HfZrO4 (space group I41/a) / DFT-r2SCAN / 11 component of the elastic stiffness tensor in Voigt notation 488 GPa / 12 component of the elastic stiffness tensor in Voigt notation 135 GPa / 13 component of the elastic stiffness tensor in Voigt notation 65.9 GPa / 33 component of the elastic stiffness tensor in Voigt notation 304 GPa / 44 component of the elastic stiffness tensor in Voigt notation 22.4 GPa / 66 component of the elastic stiffness tensor in Voigt notation 68.0 GPa
Li6Ce4F19 (space group I23) / r2SCAN+U / average Li Bader charge 0.91 e / average Ce Bader charge 2.51 e / average F Bader charge -0.82 e
Zr2NiAl (space group P-1) / DFT-r2SCAN / unscreened free-carrier plasma energy ħω_p 2.68 eV / lowest unscreened intraband plasma energy over electric-field directions 2.26 eV / first (lowest) plasmon energy 16.29 eV / plasmonic quality factor −ε1/ε2 at 633 nm 0.18 / total solar absorptance of an opaque surface 40 % / visible light transmission (VLT) through a 10 nm film 25 %
BaCuB2O5 (space group C2) / DFT-r2SCAN / magnetic moment on the copper atom 0.67 μ_B
C5H15Cl2NPW (space group P-1) / r2SCAN + spin-orbit coupling / r2SCAN band gap with spin-orbit coupling 2.29 eV
BaRhO3 (space group P63/mmc) / DFT-r2SCAN / absorption cross section per unit volume of a small sphere in water from 400 to 700 nm 3.2 μm²/μm³ / absorption cross section per unit volume of a small sphere in water from 700 to 1350 nm 8.7 μm²/μm³
Nb3Fe (space group Pm-3n) / DFT-r2SCAN / real relative permittivity (n² − k²) at 633 nm -15 / imaginary part of the relative permittivity at 633 nm 32
CaCoO3 (space group P21/m) / r2SCAN+U / calculated direct band gap 1.29 eV
MoCrMn (space group Imma) / DFT-r2SCAN / occupation n_4d per Mo atom 5.3 / molybdenum 4d band centre (filled states only, Fermi level at zero) -2.44 eV / occupation n_3d per Cr atom 5.2 / chromium 3d band centre (filled states only, Fermi level at zero) -2.33 eV / occupation n_3d per Mn atom 5.8 / manganese 3d band centre (filled states only, Fermi level at zero) -2.56 eV
C9H17NO4 (space group P21) / r2SCAN+rVV10 / VB1–VB2 splitting 0.01 eV
Sr2In5Sn (space group I4mm) / DFT-r2SCAN / average volume per atom 29.9 A^3/atom
Cu3Co3Te2O12 (space group I213) / DFT-HSE06 / calculated energy gap 2.61 eV